First-principles data

## splitting of the Ge-Ge bond by HF under aqueous conditions in the Ge(GeH3)F2-GeH3 cluster representing germanium, direct mechanism with no adduct intermediate, 3 additional explicit waters, etchant concentration 1 mol/L
ωB97M-V/SMD//B3LYP-D4 results
remark: this method missed its lab check
Gibbs energy of the reactant complex relative to the separated reactants (25 °C): 28.1 kJ/mol
Gibbs energy of the intermediate relative to the separated reactants (with the bond broken and a new group on the center, 25 °C): 137.7 kJ/mol
Gibbs energy of the second transition state relative to the separated reactants (2 H transfers, 25 °C): 145.6 kJ/mol
Gibbs energy of the product complex relative to the separated reactants (25 °C): 9.7 kJ/mol

## the gas-phase reaction Al(CH3CH(CH3)O)(CH3)2 + Si(NH2)(OSiH3)3 → Al(NHSi(OSiH3)3)(CH3CH(CH3)O)(CH3) + CH4, second reactant: a molecular model of an amino group on oxide; surface modeled: silicon oxynitride
PW6B95-D3(BJ)//ωB97X-D3(BJ) results
remark: not checked against measurements
activation enthalpy at 298 K (from separated reactants, singlet path): -14.4 kJ/mol

## process VOF2(g) + e⁻ → VOF(g) + F⁺(g) + 2e⁻
CCSD(T)//ωB97X-D3(BJ) results
remark: not checked against measurements; some of this molecule's thresholds have a large triples correction
thermochemical threshold energy at 0 K: 23.15 eV

## surface decomposition of SiClI3* to SiI3* + Cl* on the Si termination of CoSi2(111)
RPBE//rev-vdW-DF2 results
remark: the reactant is unbound in this method, so this means little
activation barrier from the adsorbed reactant: 1.02 eV

## Si0.5Ge0.5(100)-(2×1), with one H on each dimer atom, N atom (in C6H18N3Zr; bonded to 2 C and Zr; one of 3 alike) of the adsorbed product of the step Si-H* + Zr(NMe2)4 → Si-Zr(NMe2)3* + HNMe2, coverage 0.82 per nm²
r2SCAN ΔSCF on r2SCAN+rVV10 geometries results
remark: its lab check passed, but had no case like this; one random arrangement of the alloy; the product may have lower forms
core-level N 1s binding energy (from the vacuum level of the adsorbate-free surface, calibrated to one measured line): 402.85 eV

## α-quartz SiO2 (P3221), B on the Si site next to an O monovacancy (B_Si–V_O), lowest-energy structure taken separately for each charge
DFT-r2SCAN results
remark: the pair may not be bound; not checked against measurements
lowest principal value of the elastic dipole (positive if it expands the crystal) (charge -1, Fermi level at the valence band top): -13.2 eV
middle principal value of the elastic dipole (positive if it expands the crystal) (charge -1, Fermi level at the valence band top): -2.7 eV
highest principal value of the elastic dipole (positive if it expands the crystal) (charge -1, Fermi level at the valence band top): 0.3 eV

## SiMe2(NMe2)2 adsorbed on bare Co(0001), molecularly adsorbed at 1.19 per nm²
r2SCAN+rVV10 results
net Bader charge on the adsorbate: -0.02 e
work function change on adsorption: -2.13 eV
magnitude of the adsorbate's Hirshfeld spin moment: 0.13 μB

## m-HfO2, Te on the O site (Te_O), on O bonded to 4 Hf at 2.20 Å on average, magnetization 1 μB per cell at charge +5 and 0 μB per cell at charge +4, not the lowest-energy form at charge +5
DFT-HSE06 results
remark: it has rearranged away from the named sites; one charge is never the lowest (negative U); an unsure charge correction; such energies were too low in their lab check
vertical emission energy if radiative (electron capture at charge +5): 3.91 eV

## Si, Zn substitutional (Zn_Si), charge 0, spin 1, about C3v symmetry, nucleus: Si with 4 Si at 2.34 to 2.36 Å, 3.81 Å from the atom with the most spin, mean of 3 alike
DD-PBE0 on HSE06 geometries results
remark: the ground state is unsure; sensitive to the k-mesh
net spin on the atom (in its Voronoi cell): 0.017 electrons

## gas-phase reaction Mo(MeCp)(CO)2(NO) + Si(OH)4 → Mo(OSi(OH)3)(CO)2(NO) + MeCpH, second reactant: a molecular model of a silanol, in a model with no Si-H; surface modeled: silica; MeCpH: 1-methylcyclopentadiene
PBE0-D3(BJ)//ωB97X-D3(BJ) results
remark: not checked against measurements; the saddle lies below the separated products; another of the model's groups binds in the highest saddle, which may lie too low; part of the path wasn't followed, so the barrier may be higher
activation enthalpy at 298 K (from separated reactants, singlet path): 98.3 kJ/mol

## SiBr2CH3* → SiBrCH3* + Br* on Si-terminated TiSi(210) (b < c < a)
optB88-vdW//rev-vdW-DF2 results
remark: not checked against measurements
reaction energy (each species adsorbed separately): -0.01 eV

## gas-phase dissociation GeEt2⁺ → GeEt + C2H5⁺
ωB97M-V//ωB97X-D3(BJ) results
remark: not checked against measurements
dissociation energy at 0 K: 2.96 eV

## Al (Fm-3m), Ti-N pair (Ti on Al's site and interstitial N), 108-site supercell
PBEsol on rescaled r2SCAN geometries results
remark: not checked against measurements; takes r2SCAN's k-mesh correction, which is too large for this functional; the interaction reaches far, so further shells and periodic images may matter; only an order of magnitude, with no vibrational entropy
log10 of the equilibrium pairing constant (the pairs' concentration over the product of the lone atoms', all per host atom, in dilute solution at 100 °C): 3.0
log10 of the equilibrium pairing constant (the pairs' concentration over the product of the lone atoms', all per host atom, in dilute solution at 400 °C): 2.1

## amorphous InGaZnO4 of low density (4.75 g/cm³), O atom (neighbours Ga at 1.85 Å (which has 4 O), Zn at 1.96 Å (4 O), In at 2.04 Å (5 O)), defect-free, quenched sample 4, 1 eV broadening, energy scale calibrated to ZnO's measured peak
LAK with a full core hole on r2SCAN geometries results
remark: such values missed their lab check; a learned potential made the glass
onset of the O K-edge absorption (where the cross-section reaches 0.25 Mb): 531.47 eV
centroid of the O K-edge absorption (over 528 to 548 eV): 538.34 eV
peak energy of the O K-edge absorption (the only peak): 534.9 eV

## gaseous SnMe2I2⁻, doublet, anion of: diiododimethyltin
ωB97X-D3(BJ) results
Sn-C distance (center to ligand): 2.163 Å
Sn-I distance (center to ligand): 2.897 Å
C-Sn-C angle: 104 degrees
smallest C-Sn-I angle: 96 degrees
largest C-Sn-I angle: 97 degrees
I-Sn-I angle: 159 degrees

## the hcp Ru(0001) / 4 atomic planes of hcp Re(0001) / hcp Ru(0001) junction, listed from the bottom up, strained by up to 1.3%, close-packed rows parallel
RPBE results
remark: the same calculation in r2SCAN missed its lab check; an idealized interface
work of adhesion (between the Re and the upper Ru): 5.17 J/m²

## SiFCH3* → SiCH3* + F* on W(110)
r2SCAN+rVV10//rev-vdW-DF2 results
remark: the same calculation in rev-vdW-DF2 missed its lab check
activation barrier from the adsorbed reactant: 0.08 eV

## gaseous Cr(CO)3, name: tricarbonylchromium
binary-encounter-Bethe (BEB) theory on Hartree-Fock orbitals with an ωB97M-V threshold results
remark: not checked against measurements; Hartree-Fock's electronic state may differ from DFT's; a ground state's spin is unsure
total electron-impact ionization cross section at 50 eV: 9.88 Å²
total electron-impact ionization cross section at 70 eV: 11.0 Å²
total electron-impact ionization cross section at 100 eV: 11.3 Å²
total electron-impact ionization cross section at 200 eV: 9.80 Å²
total electron-impact ionization cross section at 500 eV: 6.21 Å²
total electron-impact ionization cross section at 1000 eV: 3.90 Å²

## Zr2InC MAX phase (P63/mmc), at the r2SCAN equilibrium geometry
LAK results
mean Fermi velocity: 6.72 ×10⁵ m/s

## amorphous phase of HfAl2O5, one He atom, closest guest–host pair He···O at 2.06 Å, in one cell's bottleneck, bounded by a ring of 4 Al, 2 Hf and 6 O and centred 1.55 Å from the nearest atom of the glass without the guest
PBE0-D3(BJ) on r2SCAN+rVV10 geometries results
remark: not checked against measurements; a learned potential made the glass
barrier to permeation (highest point of the easiest path through the glass, relative to the free gas): 1.08 eV
barrier to diffusion (highest point of the easiest path through the glass, relative to the lowest site): 0.74 eV

## pseudomorphic Au on monolayer MoS2, 3 monolayers
r2SCAN+rVV10 results
work function: 4.84 eV
shortest distance from the first layer to substrate S: 2.42 Å
Bader charge per atom of the first layer: 0.03 e
magnitude of the top layer's Hirshfeld spin moment per atom: 0.00 μB
top layer's d-band centre relative to the Fermi level: -3.44 eV

## the reaction CHC(O)O* → CC(O)O* + H* on Mo(110)
harmonic transition-state theory on RPBE//rev-vdW-DF2 results
log10 of the forward rate constant in s⁻¹ (200 °C): 2.8
log10 of the forward rate constant in s⁻¹ (300 °C): 4.5
log10 of the forward rate constant in s⁻¹ (400 °C): 5.7
log10 of the backward rate constant in s⁻¹ (300 °C, per site at unit coverages): 4.6

## slab model of the antipolar orthorhombic Pbca ZrO2 (100) surface (free-standing, 6 cation layers), planes indexed using lattice constants 10.1, 5.3, 5.1 Å, after adsorption of 2 NH3 on each face of the 27 Å² cell
r2SCAN on r2SCAN+rVV10 geometries results
remark: not checked against measurements; sensitive to the arrangement of H
magnitude of the difference between its faces' vacuum levels: 0.00 eV

## freestanding ZnO thin film with (11-20) orientation and 10 cation layers derived from the wurtzite structure (P63mc), 4 H2O adsorbed on each surface per 29 Å² cell
one-shot HSE06 on r2SCAN+rVV10 orbitals and geometries results
remark: this method missed its lab check; some molecules are loosely bound and turn easily; sensitive to the arrangement of H; the k-mesh can miss a band edge
ionisation energy (from the bulk band edge, mean of both faces): 7.45 eV

## a shorted capacitor of tetragonal (P4mm) BaTiO3 (001) between SrO-ended SrRuO3(001) electrodes, 13 cation planes thick, ending in TiO2, cubic perovskite SrRuO3 strained to fit the film, abrupt single-domain model
LDA on r2SCAN+rVV10 geometries results
remark: not checked against measurements; a band edge may be pinned at the Fermi level
out-of-plane electric field in the film (negative if it opposes the polarization): -2.0 MV/cm

## reaction 4/3 AlH3(N(CH3)3)(g) + IrCl(CO)3(g) → IrAl(s) + 1/3 AlCl3(g) + 4/3 N(CH3)3(g) + 3 CO(g) + 2 H2(g)
rev-vdW-DF2 results
remark: this method missed its lab check, putting depositions too far uphill
electronic reaction energy: -0.90 eV
reaction free energy with each gas at 1 bar (200 °C): -3.73 eV
reaction free energy with each gas at 1 bar (300 °C): -4.27 eV
reaction free energy with each gas at 1 bar (400 °C): -4.81 eV

## gaseous SiCl(NMe2), name: chloro(dimethylamido)silicon
ωB97M-V without VV10//ωB97X-D3(BJ) results
dipole moment: 2.97 D

## gas-phase dissociative ionization e⁻ + GeHMeCl2 → GeHCl2 + CH3⁺ + 2 e⁻
B2GP-PLYP-D3(BJ)//ωB97X-D3(BJ) results
remark: not checked against measurements
thermochemical threshold energy at 0 K: 13.13 eV

## gas-phase dissociative ionization e⁻ + SiCl2(SMe) → SiCl(SMe) + Cl⁺ + 2 e⁻
r2SCAN-D4//ωB97X-D3(BJ) results
remark: not checked against measurements
thermochemical threshold energy at 0 K: 16.12 eV

## isolated slab with 3 metal-atom layers built from bulk ferroelectric Pca21 Hf0.5Zr0.5O2 in the (111) orientation, adsorbate-free, polar along c, Hf and Zr ordered in alternate layers
r2SCAN+rVV10 results
remark: not checked against measurements
spacing between cation layers 1 and 2 (counted from the polarization's positive face): 2.919 Å
spacing between cation layers 2 and 3 (counted from the polarization's positive face): 2.951 Å

## amorphous oxide of Ga and Zn in the atomic ratio 5:1, Ga atom (bonded to 4 O at 1.81 to 1.88 Å), non-defective cell, melt-quench realization 2
DFT-r2SCAN results
remark: such values missed their lab check; a learned potential made the glass
quadrupole coupling C_Q of ⁷¹Ga: -16.7 MHz
field-gradient asymmetry η: 0.29

## anatase TiO2 with 4 Ga for Ti and 4 Sb for Ti in 8 formula units, lowest arrangement found, stress-free, space group P2/c
r2SCAN+rVV10 results
remark: not checked against measurements
mean bond length of Ga: 1.973 Å
effective coordination number of Ga: 5.9
mean bond length of Sb: 1.984 Å
effective coordination number of Sb: 6